First-principles data

| crystal | space group | case | theory | remark | result | measured |
|---|---|---|---|---|---|---|
| FrKCl2 | R-3m | - | r²SCAN | doubtful | reciprocal of the direction-averaged inverse hole effective mass 1.637 m0 | - |
| PdSn2 | Fm-3m | - | PBEsol | - | B$_0$ 94 GPa | - |
| In$_3$Al$_2$As$_3$Bi$_2$ | R3m | - | PBEsol | without LO-TO splitting | maximum zone-center phonon frequency (no LO-TO splitting) 345 1/cm | - |
| HgB$_2$C$_8$As$_8$ | P$\bar{3}$m1 | - | HSE06+D3(BJ) | - | lowest optical-branch frequency at the BZ center (negative for an imaginary mode) -36.40 1/cm | - |
| BaSrTe2 | R3m | - | AK13 | - | electron band mass 0.60 m0 | - |
| rock-salt GaN | Fm-3m | -3% biaxial strain in the (111) plane | HSE06 | - | calculated direct gap E$_g$,dir 4.711 eV; ΔE vs. the undeformed cell 35.32 meV atom⁻¹; ⟨σ$_∥$⟩ (tension positive) -21.39 GPa | unstrained GaN (wurtzite, P63mc): band gap 3.45 eV (298 K) |
| CaCdCu4O6 | Pmm2 | - | optB88-vdW | - | volume per atom 12.2 A^3/atom | - |
| Nb$_2$Te | P4/nmm | - | r²SCAN+D3(BJ) | - | ΔH$_f$ -0.34 eV/atom | - |